First-principles data

Calculations on Al3Re5 [P4/mmm] with DFT-r2SCAN (remark: the magnetic order is undecided) yield a magnetic moment of 0.10 μB per atom.
With r2SCAN+rVV10, we obtain for BiOCl [R-3m] a magnetic moment of 0.00 μB per atom.
With DFT-r2SCAN, we obtain for Sc2Sb3Te [P4mm] a magnetic moment of 0.00 μB per atom.
With DFT (LDA), we obtain for Hg2MgEr [Fm-3m] (remark: 4f moments left out) a magnetic moment of 0.00 μB per atom.
Calculations on InMgCuTe3 [Cm] with r2SCAN+rVV10 yield a magnetic moment of 0.00 μB per atom.
With r2SCAN+D4, we obtain for ZrSc [R-3m] a magnetic moment of 0.00 μB per atom.
With r2SCAN+rVV10, we obtain for Cs4Ta2S11 [Pca21] a magnetic moment of 0.00 μB per atom.
Calculations on MoNbCN [Pmm2] with DFT-PBEsol yield a magnetic moment of 0.00 μB per atom.
Calculations on YCs3Sb2 [Ibam] with DFT-r2SCAN yield a magnetic moment of 0.00 μB per atom.
With DFT-r2SCAN, we obtain for Cr2ZnN3 [Immm] a magnetic moment of 0.00 μB per atom.
With r2SCAN+rVV10, we obtain for beryllium telluride (BeTe) [P63mc] a magnetic moment of 0.00 μB per atom.
With r2SCAN+rVV10, we obtain for TaSnTe2 [P-6m2] a magnetic moment of 0.00 μB per atom.
Calculations on 2H-SiC [P63mc] with DFT-HSE06 yield a magnetic moment of 0.00 μB per atom.
With DFT-r2SCAN, we obtain for Al3InSb4 [I-42m] a magnetic moment of 0.00 μB per atom.
With DFT-r2SCAN, we obtain for Li2Ga [Cmcm] a magnetic moment of 0.00 μB per atom.
With DFT-r2SCAN, we obtain for ZnIn(AsO4)F2 [Pna21] a magnetic moment of 0.00 μB per atom.
Calculations on Nb8Zr [P-31m] with DFT-r2SCAN yield a magnetic moment of 0.00 μB per atom.
Calculations on CdHgLi2Rb2S4 [P-4m2] with r2SCAN+rVV10 yield a magnetic moment of 0.00 μB per atom.
Calculations on Ti8CN6 [Fm-3m] with DFT-r2SCAN yield a magnetic moment of 0.00 μB per atom.
Calculations on Cu3O4 [P4/m] with r2SCAN+U yield a magnetic moment of 0.00 μB per atom.
Calculations on Ir3Nb2Zr3 [P63/mcm] with DFT-r2SCAN yield a magnetic moment of 0.00 μB per atom.
Calculations on SnIn3Cu2 [Fmm2] with DFT-r2SCAN yield a magnetic moment of 0.00 μB per atom.
With DFT-r2SCAN, we obtain for SnInCd2 [P4/mmm] a magnetic moment of 0.00 μB per atom.
With r2SCAN+rVV10, we obtain for SnGaCsS4 [P2/c] a magnetic moment of 0.00 μB per atom.